ZrO2 with the monoclinic P21/c structure and dual cation substitution by Ge (3.12%) and Sn (3.12%), fully relaxed Zr30GeSnO64 supercell, one special quasi-random structure
functional: r²SCAN+rVV10
effective coordination of Ge atoms: 5.6
mean bond length of germanium atoms: 1.929 angstrom
effective coordination of Zr atoms: 6.6
mean bond length of zirconium atoms: 2.137 angstrom
effective coordination of Sn atoms: 6.2
mean bond length of tin atoms: 2.094 angstrom